* clean In0.5Ga0.5As(110), recoil ejection of As from the surface, kick 25° from the outward normal at a random open azimuth to the As atom, which has 2 As-In and 1 As-Ga bonds to the surface and is outermost, 1.46 nm² cell at 0 K: r2SCAN molecular dynamics (remark: not checked against measurements) outward kinetic energy of escaped arsenic (estimated, 7.719 eV recoil) 0.24 eV, outward kinetic energy of escaped arsenic (estimated, 7.88 eV recoil) 0.54 eV